First-principles data

ZnSnBr6, 2D sheet, biaxially strained in plane by +1%
functional: RPBE+D3
remark: doubtful: the differences between the cells may be largely numerical noise or rounding
conduction-band effective mass: 1.20 mₑ